Calculated properties

Formula, Symmetry, System, Theory, Remark, ΔE_sub [eV]
ordered Ge0.5Si0.5C, P-6m2, "Bi substitutional on Ge, 1 in 9", r²SCAN+D3(BJ), doubtful, 3.54
stishovite (SiO2), P42/mnm, "Al substituting for Si, 1 in 8", LDA, -, 1.11
AlGaIn2Sb4, Pmm2, "Zn substitutional on Ga, 1 in 4", rSCAN, doubtful: it includes the strain energy of another functional's geometry, 0.37
rock-salt ZrN, Fm-3m, "Pb substituting for Zr, 1 in 16", GGA-PBEsol, -, 7.12